Relaxed structures from a DFT study of interstitial H near the interface of SiO2 on 4H-SiC(1-100)

They can include metastable forms and reference structures, such as a clean host or a free molecule. Learned potentials proposed many of the starting structures, and made any amorphous part.

A periodic cell (C80H5O69Si112, charge +1), relaxed in r2SCAN:
266
Lattice="12.3112 0 0 0 10.0772 0 -0.1149 0.7693 25.09" pbc="T T T"
Si 7.625 5.16 0.25
Si 4.524 5.378 0.245
C 7.673 7.076 0.238
C 1.451 7.21 0.203
C 4.553 7.244 0.228
H 3.001 10.047 0.157
Si 10.696 5.167 0.301
Si 1.437 5.331 0.291
C 10.65 7.057 0.25
C 6.037 4.587 1.047
Si 6.073 2.691 1.129
Si 12.271 2.678 1.134
Si 3.032 2.821 1.098
C 12.262 4.568 1.13
C 3.017 4.714 1.131
Si 6.129 7.793 1.123
Si 12.213 7.788 1.103
Si 9.174 2.718 1.233
C 9.144 4.562 1.162
Si 2.989 7.8 1.152
Si 9.17 7.776 1.176
C 3.015 9.662 1.187
C 6.144 9.672 1.155
C 9.168 9.674 1.168
C 12.209 9.667 1.168
Si 1.469 0.223 2.029
Si 4.566 0.224 2.022
C 1.519 2.123 1.988
C 4.529 2.123 1.994
Si 7.647 0.209 2.09
Si 10.703 0.205 2.089
C 7.613 2.107 2.058
C 10.733 2.1 2.065
Si 6.083 5.237 2.901
Si 9.17 5.234 2.932
Si 12.249 5.226 2.922
Si 3.023 5.28 2.94
C 6.114 7.132 2.887
C 9.18 7.13 2.932
C 12.239 7.127 2.882
C 3.015 7.163 2.918
Si 1.497 2.727 3.8
Si 4.548 2.725 3.8
Si 7.633 2.721 3.83
Si 10.729 2.721 3.834
C 1.488 4.618 3.808
C 4.555 4.617 3.799
C 7.625 4.61 3.799
C 10.715 4.609 3.814
Si 1.468 7.769 3.807
Si 4.569 7.773 3.8
Si 7.646 7.754 3.822
Si 10.722 7.752 3.823
C 7.648 9.642 3.842
C 10.718 9.64 3.843
C 1.475 9.658 3.804
C 4.571 9.66 3.798
Si 3.023 0.2 4.698
Si 6.104 0.202 4.711
Si 9.188 0.198 4.735
Si 12.261 0.202 4.721
C 3.021 2.098 4.691
C 6.091 2.097 4.686
C 9.184 2.096 4.71
C 12.271 2.099 4.699
Si 1.488 5.241 5.605
Si 4.567 5.241 5.59
Si 7.643 5.239 5.594
Si 10.727 5.239 5.599
C 1.486 7.136 5.587
C 4.575 7.137 5.573
C 7.655 7.131 5.59
C 10.733 7.13 5.595
Si 3.025 2.716 6.476
Si 6.107 2.715 6.466
Si 9.196 2.716 6.495
Si 12.267 2.718 6.487
C 3.033 4.607 6.487
C 6.103 4.603 6.463
C 9.192 4.606 6.479
C 12.259 4.607 6.492
Si 3.036 7.753 6.481
Si 6.118 7.756 6.477
Si 9.198 7.755 6.492
Si 12.265 7.754 6.501
C 3.03 9.642 6.473
C 6.115 9.644 6.478
C 9.202 9.643 6.501
C 12.269 9.642 6.492
C 4.57 2.087 7.331
C 1.486 2.088 7.364
C 7.649 2.09 7.352
C 10.741 2.097 7.393
Si 1.495 10.27 7.383
Si 4.572 10.267 7.361
Si 7.659 10.273 7.374
Si 10.744 10.275 7.401
Si 6.112 5.23 8.241
C 6.135 7.123 8.241
Si 3.044 5.228 8.286
Si 9.202 5.234 8.269
Si 12.259 5.231 8.286
C 3.051 7.122 8.264
C 9.209 7.128 8.264
C 12.271 7.125 8.283
Si 1.484 2.7 9.145
Si 4.582 2.707 9.095
Si 7.655 2.712 9.13
C 7.648 4.599 9.101
Si 4.613 7.734 9.146
Si 7.671 7.752 9.15
C 4.587 9.619 9.127
C 7.676 9.638 9.142
Si 10.75 2.716 9.193
C 1.487 4.59 9.155
C 4.6 4.596 9.171
C 10.725 4.608 9.21
Si 1.51 7.745 9.162
Si 10.732 7.752 9.186
C 1.502 9.631 9.161
C 10.761 9.642 9.18
C 3.047 2.047 9.939
C 6.101 2.073 9.969
C 9.192 2.082 10.019
Si 3.056 10.226 10.031
Si 6.124 10.265 9.999
Si 9.217 10.276 10.046
C -0.016 2.097 10.12
Si -0.012 10.27 10.102
Si 1.491 5.23 10.931
Si 7.647 5.234 10.856
C 1.525 7.122 10.94
C 4.663 7.108 10.93
C 7.684 7.132 10.929
Si 4.648 5.214 10.995
Si 10.725 5.255 11.024
C 10.722 7.149 10.989
Si 3.04 2.687 11.65
Si 6.065 2.673 11.733
Si 9.213 2.684 11.795
C 3.04 4.578 11.765
C 9.126 4.561 11.779
Si 3.117 7.69 11.792
Si -0.022 7.759 11.821
Si 6.177 7.795 11.826
C 3.083 9.561 11.82
C 6.144 9.669 11.761
C 9.233 9.69 11.83
Si -0.008 2.746 11.948
C 6.21 4.548 11.877
C -0.037 4.642 11.93
Si 9.185 7.814 11.861
C 0.011 9.62 11.905
C 4.522 2.081 12.632
C 7.611 2.107 12.628
C 1.617 2.033 12.697
C 10.734 2.081 12.719
Si 4.608 10.265 12.673
Si 7.66 10.322 12.664
Si 1.598 10.2 12.766
Si 10.78 10.285 12.781
O 8.709 4.93 13.156
O 3.292 6.918 13.248
O 12.238 7.093 13.321
Si 7.172 4.43 13.547
Si 3.005 5.323 13.477
O 6.39 7.469 13.451
O 8.987 7.549 13.487
Si 0.09 5.493 13.615
H 10.657 2.465 13.746
O 7.324 2.812 13.889
O 2.126 2.526 13.992
H 4.664 9.792 14.071
Si 3.772 2.756 14.185
O 1.57 5.245 14.203
O 7.622 9.706 14.174
Si 7.667 8.075 14.308
O 1.846 9.704 14.313
O 10.897 9.801 14.337
O 4.009 4.387 14.366
O 11.39 5.038 14.786
O 6.705 5.067 14.925
O 4.186 2.031 15.55
O 2.886 7.647 15.843
Si 1.876 8.936 15.755
O 7.682 7.803 15.897
Si 11.281 9.391 15.856
O 0.325 8.499 15.981
Si 11.388 4.709 16.37
Si 6.216 5.04 16.465
O 10.048 8.629 16.525
O 11.008 3.143 16.563
O 5.153 6.262 16.572
O 11.566 0.631 16.732
Si 4.077 7.387 16.939
Si 4.29 2.715 17.015
O 5.617 3.631 17.013
O 0.559 4.925 17.044
O 2.39 9.919 16.965
O 10.236 5.584 17.078
Si 8.57 8.433 17.133
O 4.747 8.862 17.221
O 3.104 3.8 17.254
O 7.545 5.192 17.341
Si 11.767 2.023 17.451
O 1.015 2.415 17.611
O 7.943 9.845 17.687
Si 1.596 3.915 17.798
Si 3.733 9.957 17.91
O 4.268 1.419 18.023
Si 8.914 5.677 18.011
O 3.366 6.911 18.333
O 8.679 7.275 18.291
O 11.206 2.048 18.958
Si 8.118 10.557 19.157
O 9.148 4.678 19.278
O 8.145 2.131 19.375
O 1.702 4.363 19.352
O 3.438 9.3 19.403
O 9.572 9.935 19.546
Si 3.008 7.74 19.668
O 1.429 7.723 19.963
O 6.877 9.985 20.029
Si 8.763 3.409 20.221
Si 11.352 2.075 20.561
O 11.219 8.015 20.593
Si 1.132 4.322 20.847
Si 10.412 9.415 20.809
O 3.692 6.895 20.923
H 6.683 10.4 20.872
Si 0.301 7.306 21.034
O 10.016 2.823 21.066
O 0.293 2.962 21.078
O 0.262 5.675 21.121
O 11.453 10.633 21.135
O 7.871 4.069 21.428
O 6.062 5.785 21.637
O 2.433 4.202 21.872
O 9.271 9.177 21.938
Si 4.764 6.593 22.067
O 8.657 6.635 22.095
Si 7.556 5.432 22.227
O 0.67 7.891 22.494
O 5.243 7.987 22.676
Si 8.996 7.987 22.974
O 2.902 9.05 23.151
Si 2.685 4.571 23.403
O 4.056 5.687 23.466
Si 1.359 8.813 23.604
O 5.076 10.416 23.637
Si 4.415 8.933 23.688
O 0.712 10.315 23.651
O 7.651 0.949 23.84
O 7.413 5.285 23.84
O 10.474 0.887 23.881
O 1.437 5.469 23.87
O 10.36 8.059 23.896
O 7.705 8.3 23.936
H 10.579 5.481 23.983
Si 6.182 1.111 24.545
Si 11.959 1.071 24.546
O 2.987 3.404 24.497
Si 9.064 1.242 24.598
O -0.092 2.688 24.736
O 5.915 2.716 24.736
O 9.083 2.861 24.816

A periodic cell (C80H5O69Si112, charge +1), relaxed in r2SCAN:
266
Lattice="12.3112 0 0 0 10.0772 0 -0.1149 0.7693 25.09" pbc="T T T"
Si 7.638 5.174 0.181
Si 4.534 5.278 0.169
C 7.768 7.081 0.205
C 1.493 7.181 0.238
C 4.607 7.193 0.152
H 3.045 10.034 0.173
Si 1.489 5.288 0.31
Si 10.753 5.149 0.352
C 10.748 7.039 0.396
C 6.087 4.583 1.039
Si 6.098 2.7 1.135
Si 3.033 2.786 1.119
C 9.162 4.547 1.129
Si 3.062 7.763 1.134
Si 6.162 7.775 1.056
Si 9.198 2.709 1.241
Si 12.295 2.66 1.173
C 12.304 4.538 1.167
C 3.042 4.677 1.181
Si 12.292 7.748 1.199
Si 9.215 7.75 1.215
C 3.046 9.632 1.196
C 12.236 9.634 1.194
C 6.167 9.66 1.155
C 9.202 9.653 1.175
Si 4.594 0.208 2.029
C 1.53 2.089 2.024
C 4.556 2.106 2.001
Si 1.514 0.199 2.056
Si 7.658 0.195 2.097
Si 10.729 0.196 2.109
C 7.641 2.09 2.057
C 10.75 2.086 2.08
C 6.154 7.121 2.85
Si 6.117 5.222 2.874
Si 9.186 5.215 2.925
Si 3.052 5.252 2.949
C 3.058 7.141 2.917
C 12.293 7.104 2.949
Si 12.289 5.202 2.955
C 9.211 7.112 2.955
Si 1.518 2.71 3.821
Si 4.575 2.715 3.8
Si 7.656 2.71 3.832
Si 10.747 2.709 3.849
C 1.517 4.599 3.839
C 4.592 4.604 3.801
C 7.649 4.597 3.799
C 10.733 4.595 3.818
Si 1.521 7.748 3.834
Si 7.665 7.738 3.819
Si 10.753 7.734 3.846
Si 4.607 7.755 3.787
C 1.503 9.637 3.822
C 4.599 9.644 3.804
C 7.673 9.627 3.843
C 10.74 9.623 3.852
Si 3.053 0.188 4.706
Si 6.126 0.191 4.713
Si 9.206 0.186 4.74
Si 12.285 0.189 4.731
C 3.048 2.084 4.697
C 6.117 2.084 4.688
C 9.203 2.083 4.717
C 12.287 2.085 4.712
Si 1.509 5.229 5.621
Si 4.592 5.23 5.586
Si 7.661 5.229 5.591
Si 10.74 5.229 5.605
C 1.515 7.123 5.609
C 4.601 7.127 5.57
C 7.669 7.121 5.59
C 10.749 7.119 5.612
Si 3.045 2.709 6.476
Si 6.126 2.707 6.464
Si 9.21 2.709 6.499
Si 12.279 2.711 6.493
C 3.056 4.599 6.493
C 6.122 4.595 6.465
C 9.206 4.598 6.483
C 12.271 4.599 6.499
Si -0.028 7.745 6.51
Si 3.062 7.745 6.488
Si 6.135 7.748 6.479
Si 9.209 7.746 6.497
C -0.029 9.633 6.498
C 3.049 9.634 6.479
C 6.133 9.635 6.48
C 9.214 9.634 6.503
C 4.59 2.08 7.328
C 1.499 2.083 7.36
C 7.665 2.083 7.356
C 10.751 2.091 7.398
Si 1.509 10.266 7.381
Si 4.591 10.263 7.36
Si 7.672 10.267 7.378
Si 10.752 10.27 7.402
Si 6.123 5.227 8.239
C 6.145 7.119 8.245
Si 3.056 5.225 8.286
Si 9.209 5.231 8.27
Si 12.264 5.229 8.289
C -0.036 7.122 8.29
C 3.064 7.12 8.27
C 9.212 7.124 8.27
Si 1.489 2.701 9.135
Si 4.595 2.707 9.087
Si 7.664 2.71 9.13
C 7.657 4.598 9.101
Si 4.623 7.734 9.148
C 4.598 9.618 9.124
C 7.681 9.636 9.147
Si 10.752 2.717 9.194
C 1.492 4.591 9.152
C 4.609 4.596 9.169
C 10.729 4.608 9.213
Si 1.516 7.746 9.159
Si 7.676 7.751 9.157
Si 10.732 7.751 9.19
C 1.503 9.632 9.157
C 10.757 9.641 9.178
C 3.054 2.05 9.918
C 6.111 2.072 9.964
C 9.197 2.082 10.027
Si 3.062 10.229 10.015
Si 6.13 10.266 10.002
C -0.014 2.101 10.113
Si -0.022 10.274 10.089
Si 9.216 10.276 10.053
Si 1.486 5.238 10.923
Si 7.648 5.237 10.852
C 1.521 7.128 10.934
C 4.665 7.115 10.932
C 7.682 7.135 10.94
Si 4.649 5.222 10.988
Si 10.72 5.261 11.025
C 10.713 7.153 10.997
Si 3.037 2.701 11.618
Si 6.068 2.678 11.72
C 3.035 4.589 11.75
Si 9.21 2.688 11.803
C 9.123 4.564 11.781
Si 3.111 7.699 11.781
Si -0.027 7.768 11.813
Si 6.174 7.802 11.837
C 3.075 9.57 11.797
C 6.139 9.676 11.768
C 9.22 9.695 11.842
Si -0.014 2.757 11.935
C 6.207 4.551 11.863
C -0.043 4.652 11.931
Si 9.177 7.818 11.881
C -0.019 9.63 11.883
C 4.517 2.09 12.595
C 7.604 2.117 12.638
C 1.613 2.05 12.655
C 10.736 2.088 12.723
Si 1.568 10.223 12.691
Si 4.592 10.277 12.659
Si 7.648 10.329 12.682
Si 10.761 10.292 12.793
O 8.698 4.946 13.153
O 3.283 6.926 13.236
O 12.247 7.111 13.316
Si 7.155 4.45 13.53
Si 2.992 5.334 13.459
O 6.382 7.491 13.465
O 8.974 7.561 13.514
Si 0.085 5.513 13.615
H 10.666 2.479 13.748
O 7.307 2.837 13.892
O 2.125 2.52 13.957
Si 3.769 2.772 14.13
H 4.624 9.818 14.063
O 1.563 5.246 14.201
O 1.715 9.711 14.221
O 7.609 9.717 14.197
O 4.008 4.4 14.331
Si 7.654 8.087 14.34
O 10.815 9.816 14.363
O 11.376 5.1 14.795
O 6.653 5.125 14.875
O 4.209 2.069 15.491
O 2.791 7.737 15.743
Si 1.753 8.991 15.663
O 7.65 7.807 15.936
Si 11.187 9.402 15.888
O 0.23 8.504 15.963
O 11.023 3.102 16.437
Si 11.333 4.692 16.356
Si 6.106 5.16 16.391
O 5.075 6.411 16.467
O 9.954 8.684 16.62
O 2.268 10.097 16.748
O 11.531 0.614 16.785
Si 3.983 7.526 16.833
Si 4.197 2.836 16.917
O 5.486 3.781 16.969
O 2.953 3.861 17.069
O 0.447 4.941 17.128
O 10.121 5.458 17.084
O 4.615 9.027 17.108
Si 8.502 8.345 17.241
O 7.413 5.267 17.291
Si 11.703 2.037 17.443
O 0.932 2.436 17.725
Si 3.572 10.153 17.72
Si 1.537 3.94 17.817
O 4.158 1.575 17.942
Si 8.801 5.534 18.012
O 7.769 9.634 17.971
O 3.243 7.1 18.221
O 8.678 7.143 18.355
O 11.014 2.129 18.903
O 8.916 4.36 19.153
O 3.159 9.598 19.193
O 1.828 4.357 19.355
Si 8.001 10.199 19.5
Si 3.318 8.02 19.551
O 9.565 9.743 19.656
O 7.904 1.78 19.792
O 4.797 7.79 20.156
Si 8.583 3.247 20.31
O 11.675 8.127 20.349
Si 11.301 2.171 20.489
O 2.076 7.605 20.48
O 7.015 9.315 20.495
Si 10.709 9.38 20.709
Si 1.227 4.337 20.848
O 11.569 0.646 21.011
O 0.224 3.074 20.981
O 9.927 2.77 21.099
O 0.386 5.719 21.063
Si 0.609 7.321 21.068
Si 6.094 8.067 21.065
O 6.914 6.67 21.223
O 7.829 4.192 21.439
O 2.446 4.143 21.933
Si 7.82 5.671 22.13
O 9.815 9.133 22.074
O 9.248 6.522 22.261
O 5.499 8.334 22.542
O 0.591 7.887 22.574
Si 9.389 7.918 23.076
O 2.928 8.949 23.106
H 10.38 10.22 23.101
Si 2.749 4.508 23.479
Si 1.407 8.758 23.64
Si 4.467 8.919 23.612
O 4.101 5.416 23.749
O 7.386 5.493 23.696
O 0.742 10.283 23.653
O 4.94 10.495 23.733
O 10.473 0.86 23.816
O 7.622 0.914 23.851
O 1.464 5.426 23.896
O 8.017 8.271 23.903
H 10.678 5.536 24.018
O 10.654 8.165 24.076
Si 12.065 1.038 24.603
Si 6.132 1.124 24.556
Si 8.992 1.221 24.648
O 2.849 3.26 24.559
O 5.955 2.735 24.739
O 12.174 2.649 24.761
O 9.143 2.819 24.818

A periodic cell (C80H5O69Si112, net moment 1 μB), relaxed in r2SCAN:
266
Lattice="12.3112 0 0 0 10.0772 0 -0.1149 0.7693 25.09" pbc="T T T"
C 4.619 7.195 0.146
Si 7.627 5.189 0.199
Si 4.537 5.284 0.178
C 1.487 7.201 0.211
H 3.044 10.047 0.173
Si 1.481 5.309 0.297
C 7.676 7.098 0.26
C 10.72 7.05 0.343
Si 10.738 5.17 0.376
Si 6.101 2.698 1.145
Si 3.026 2.796 1.121
C 6.078 4.579 1.06
C 9.149 4.558 1.142
Si 3.058 7.774 1.112
Si 6.129 7.765 1.134
Si 12.27 7.779 1.148
Si 9.181 2.713 1.235
Si 12.293 2.672 1.162
C 12.299 4.557 1.169
C 3.032 4.69 1.181
Si 9.195 7.762 1.173
C 3.046 9.643 1.195
C 6.166 9.657 1.181
C 9.2 9.665 1.184
C 12.234 9.659 1.187
Si 1.499 0.208 2.039
Si 4.589 0.215 2.031
C 1.527 2.102 2.03
C 4.55 2.112 2.005
Si 7.668 0.198 2.1
Si 10.727 0.199 2.101
C 7.635 2.095 2.077
C 10.742 2.097 2.074
Si 6.099 5.223 2.889
Si 9.172 5.228 2.926
Si 12.277 5.219 2.946
Si 3.038 5.263 2.946
C 6.113 7.122 2.909
C 9.183 7.124 2.941
C 12.269 7.119 2.92
C 3.042 7.151 2.91
Si 1.507 2.72 3.817
Si 4.563 2.719 3.802
Si 7.647 2.716 3.837
Si 10.736 2.717 3.838
C 1.503 4.61 3.841
C 4.573 4.608 3.811
C 7.637 4.604 3.81
C 10.723 4.606 3.819
Si 7.65 7.745 3.825
Si 10.732 7.745 3.826
Si 1.499 7.76 3.813
Si 4.579 7.762 3.808
C 1.493 9.648 3.82
C 4.585 9.652 3.813
C 7.663 9.634 3.855
C 10.73 9.633 3.855
Si 3.037 0.196 4.704
Si 6.116 0.197 4.715
Si 9.199 0.192 4.74
Si 12.274 0.196 4.725
C 3.035 2.091 4.703
C 6.105 2.091 4.696
C 9.196 2.09 4.722
C 12.276 2.094 4.712
Si 1.496 5.237 5.617
Si 4.576 5.236 5.59
Si 7.65 5.236 5.594
Si 10.729 5.237 5.599
C 1.499 7.132 5.602
C 4.579 7.133 5.589
C 7.659 7.127 5.6
C 10.736 7.127 5.604
Si 3.032 2.715 6.476
Si 6.115 2.713 6.465
Si 9.202 2.715 6.498
Si 12.268 2.717 6.488
C 3.041 4.605 6.5
C 6.11 4.601 6.47
C 9.197 4.605 6.487
C 12.26 4.607 6.501
Si 3.043 7.751 6.491
Si 6.122 7.753 6.482
Si 9.2 7.753 6.496
Si 12.269 7.753 6.502
C 3.035 9.641 6.485
C 6.122 9.641 6.487
C 9.206 9.641 6.51
C 12.272 9.641 6.501
C 4.578 2.086 7.332
C 1.487 2.089 7.364
C 7.656 2.088 7.358
C 10.742 2.097 7.402
Si 1.496 10.272 7.382
Si 4.579 10.268 7.361
Si 7.663 10.272 7.379
Si 10.743 10.275 7.403
Si 6.114 5.232 8.24
Si 3.044 5.231 8.288
Si 9.201 5.237 8.269
Si 12.254 5.235 8.286
C 3.049 7.126 8.277
C 6.136 7.125 8.251
C 9.204 7.13 8.274
C 12.265 7.128 8.29
Si 1.478 2.706 9.135
Si 4.585 2.712 9.086
Si 7.656 2.714 9.128
C 7.648 4.602 9.102
Si 4.613 7.739 9.149
C 4.588 9.623 9.129
Si 10.744 2.721 9.194
C 1.48 4.596 9.157
C 4.599 4.601 9.173
C 10.721 4.613 9.216
Si 1.503 7.751 9.161
Si 7.668 7.755 9.159
Si 10.724 7.756 9.191
C 1.492 9.638 9.163
C 7.673 9.64 9.152
C 10.75 9.645 9.184
C 3.043 2.054 9.918
C 6.103 2.076 9.964
C 9.189 2.085 10.028
Si 3.052 10.234 10.016
Si 6.122 10.27 10.003
C -0.023 2.106 10.119
Si -0.031 10.279 10.096
Si 9.21 10.28 10.057
Si 1.476 5.242 10.926
Si 7.643 5.241 10.851
C 1.51 7.133 10.94
C 4.658 7.119 10.936
C 7.676 7.139 10.945
Si 4.642 5.226 10.988
Si 10.714 5.264 11.025
C 10.707 7.157 11.002
Si 3.029 2.705 11.616
Si 6.063 2.681 11.717
Si 9.205 2.69 11.801
C 3.027 4.593 11.75
C 9.118 4.566 11.777
Si 3.104 7.703 11.782
Si -0.036 7.771 11.821
Si 6.168 7.806 11.841
C 3.067 9.574 11.801
C 6.133 9.679 11.77
Si -0.021 2.762 11.939
C 6.203 4.555 11.863
C -0.051 4.657 11.939
Si 9.171 7.822 11.886
C -0.025 9.634 11.896
C 9.217 9.699 11.85
C 4.511 2.094 12.587
C 7.598 2.119 12.637
C 1.608 2.056 12.658
C 10.728 2.094 12.727
Si 1.565 10.229 12.701
Si 4.586 10.281 12.658
Si 7.643 10.33 12.686
Si 10.757 10.298 12.809
O 8.699 4.947 13.15
O 3.277 6.929 13.235
O 12.236 7.113 13.324
Si 7.157 4.451 13.526
Si 2.987 5.337 13.459
O 6.378 7.497 13.471
O 8.97 7.564 13.519
Si 0.077 5.515 13.627
H 10.657 2.487 13.751
O 7.304 2.839 13.89
O 2.125 2.529 13.957
Si 3.771 2.777 14.123
H 4.621 9.826 14.063
O 1.56 5.249 14.204
O 1.727 9.734 14.235
O 7.604 9.719 14.202
O 4.01 4.405 14.324
Si 7.651 8.089 14.352
O 10.824 9.841 14.386
O 11.378 5.103 14.816
O 6.67 5.129 14.871
O 4.233 2.065 15.471
O 2.797 7.736 15.723
Si 1.769 8.999 15.672
O 7.65 7.804 15.946
Si 11.19 9.397 15.908
O 0.245 8.519 15.964
O 11.051 3.064 16.412
Si 11.342 4.659 16.372
Si 6.125 5.161 16.388
O 5.088 6.406 16.432
O 9.972 8.616 16.593
Si 4.004 7.528 16.798
O 2.292 10.081 16.775
O 11.486 0.583 16.859
Si 4.218 2.83 16.898
O 2.963 3.84 17.032
O 5.5 3.782 16.954
O 4.648 9.029 17.04
O 0.458 4.902 17.141
O 10.129 5.395 17.123
O 7.428 5.262 17.289
Si 8.528 8.312 17.253
Si 11.708 2.026 17.467
O 0.958 2.39 17.688
Si 3.627 10.143 17.71
Si 1.557 3.894 17.807
O 4.195 1.572 17.92
Si 8.805 5.5 18.049
O 7.837 9.601 18.002
O 3.28 7.112 18.194
O 8.705 7.113 18.366
O 11.054 2.225 18.926
O 8.879 4.347 19.201
O 3.298 9.58 19.197
O 1.887 4.279 19.34
Si 3.529 8.002 19.528
Si 8.143 10.165 19.527
O 9.737 9.807 19.593
O 7.956 1.736 19.799
O 5.078 7.76 19.91
O 12.123 8.316 20.072
Si 8.567 3.209 20.354
Si 11.318 2.211 20.528
O 2.42 7.569 20.601
O 7.199 9.275 20.553
Si 10.944 9.36 20.579
Si 1.277 4.372 20.831
O 11.655 0.691 20.994
O 0.202 3.18 21.014
O 0.551 5.826 20.953
Si 0.856 7.42 20.975
Si 6.218 8.033 21.027
O 9.93 2.781 21.131
O 6.981 6.629 21.28
O 7.717 4.078 21.464
O 10.131 8.589 21.721
O 2.48 4.156 21.93
Si 7.824 5.564 22.168
O 9.335 6.137 22.218
O 5.346 8.329 22.35
O 0.697 8.008 22.479
Si 10.419 7.279 22.645
O 2.961 9.053 23.159
Si 2.757 4.519 23.481
Si 1.436 8.849 23.635
Si 4.514 8.915 23.579
O 7.368 5.464 23.735
O 0.775 10.348 23.687
O 5.049 10.465 23.705
O 4.107 5.425 23.758
H 7.762 9.153 23.808
O 7.682 0.855 23.878
O 10.507 0.895 23.875
O 1.466 5.435 23.887
O 7.506 8.226 23.937
H 10.705 5.548 24.036
O 10.41 8.174 24.048
Si 6.187 1.108 24.578
Si 11.988 1.071 24.564
Si 9.105 1.226 24.618
O 2.86 3.273 24.563
O -0.098 2.689 24.767
O 5.989 2.717 24.755
O 9.069 2.843 24.818
